Computed values

gas-phase dissociative ionization e⁻ + SiMeBr → SiMe⁺ + Br + 2 e⁻ by r2SCAN-D4//ωB97X-D3(BJ) (remark: not checked against measurements) → thermochemical threshold at 0 K 11.03 eV
Ag on free-standing 1L h-BN with an H-passivated single-ring hexavacancy, one H on each of its 6 edge atoms by HSE06+rVV10 on r2SCAN+rVV10 geometries (remark: not checked against measurements) → trans-sheet penetration energy barrier measured from the as-landed position 1.06 eV
hydrogenated amorphous silicon carbide (SiC:H) with 42% H (modelled as Si40C44H60), reaction Si-H + H2 → Si-H + H2 of one molecule with one Si-H bond, at one 1.47 Å bond picked for a low transition state, with the attacked Si bonded to 1 H and 3 C, and the leaving H to 1 Si by transition-state theory on r2SCAN+rVV10 (remark: not checked against measurements; the glass is a bond-switching model; other bonds change too; may be several orders of magnitude too high; no tunnelling or back reaction) → log10 of the reaction rate constant k in s⁻¹ at 25 °C, starting from the molecular precursor state beside the bond -26.9, log₁₀ of the pseudo-first-order rate constant per bond in s⁻¹, in equilibrium with gas at 1 bar and 25 °C -33.2
CoCp adsorbed on Si-terminated CoSi2(111) precovered with 2.0 Co(Cp) per nm², supercell area of 1.49 nm² by rev-vdW-DF2 (remark: this method missed its lab check on clean surfaces) → reaction energy of formation from solid cobalt, gaseous CH4 and gaseous H2 4.56 eV
gaseous Al(allyl)Me2, name: (allyl)dimethylaluminium by CCSD(T)//ωB97X-D3(BJ) (remark: not checked against measurements) → IP_vert 8.69 eV, AIE 7.85 eV
reaction of SiH2Cl2 with HN(CH3)2 to form SiH2ClN(CH3)2 and HCl in the gas phase by ωB97X-D3(BJ) → distance between the newly bonded Si and N atoms in the first product 1.70 Å, Si–N Mayer bond order in the first product (new bond) 1.21, net atomic charge of Si in the first product by Hirshfeld partitioning 0.36 e, length of the newly formed H–Cl bond in the second product 1.28 Å, BO_Mayer(H–Cl) of the new bond in product 2 0.99
gas-phase dissociative ionization e⁻ + HNEt2 → NHEt⁺ (rearranged) + C2H5 + 2 e⁻, parent molecule: diethylamine by r2SCAN-D4//ωB97X-D3(BJ) → thermochemical threshold at 0 K 8.52 eV
low-density non-crystalline InGaZnO4 (mass density 5.53 g/cm³), In atom (neighbours O at 2.06, 2.19, 2.24 and 2.32 Å; H at 1.73 Å; nearest metal Zn at 2.94 Å; 1.73 Å from the defect) at an O vacancy holding one H (charge +1; as H on metal; the missing O was bonded to 3 Ga and 1 Zn; nearest metals Ga at 2.1 Å, Zn at 2.2 Å, Ga at 2.4 Å, Ga at 2.5 Å and Ga at 3.1 Å) by DFT (r2SCAN) (remark: such values missed their lab check, which had only other elements; a learned potential made the glass; the structure isn't a minimum in HSE06) → ¹¹⁵In quadrupolar coupling constant C_Q -315 MHz, quadrupolar asymmetry parameter η_Q 0.60
wurtzite CoO(0001) with 5.7 bridging OH per nm² (a model of cobalt's native oxide), HfCl4 adsorbed on a full inhibitor layer of acetylacetone (enol) (bound by Hacac + OH* → C5H7O2* + H2O; 2.8 per nm²), 1.40 nm² cell, gas at 10 Pa by transition-state theory on optB88-vdW//r2SCAN+rVV10 (remark: not checked against measurements; this method nearly closes the oxide's gap; with estimated vibrations) → common logarithm of the fraction of sites occupied by the intact molecule at equilibrium at 250 °C, disregarding reactions 0.0
α-quartz SiO2(0001) with 9.7 F per nm², recoil ejection of O from the surface, single trajectory, O bonded to 2 Si atoms of the slab and 1.87 Å lower than the highest atom, given 12.62 eV of kinetic energy along the outward normal, 1.44 nm² supercell, T = 0 K by r2SCAN molecular dynamics → normal component of the O kinetic energy after 69.94 fs 0.42 eV, normal component of the O kinetic energy after 90.94 fs 0.37 eV, normal component of the O kinetic energy after 114.94 fs 0.35 eV
GaAs, Li_i, q = +1, defect density 1×10²⁰ cm⁻³, without phonon-carrier scattering by PBEsol (partly with r2SCAN force constants) + T-matrix and Boltzmann transport (remark: the same calculation in r2SCAN missed its lab check on dopants that give free carriers; the defect's scattering is probably a little low) → κ_L at 200 K 47.6 W m⁻¹ K⁻¹, κ_L at 400 K 22.7 W m⁻¹ K⁻¹, κ_L at 600 K 14.5 W m⁻¹ K⁻¹
monoclinic HfO2 in P2_1/c, Ti_Hf-H_i, charge 0, spin 1/2, about C1 symmetry, nucleus: Hf with 7 O at 2.06 to 2.25 Å, 3.32 Å from the atom with the most spin by PBEsol on HSE06 geometries → ∫(ρ↑ − ρ↓) dV over the atom's Voronoi cell 0.011 electrons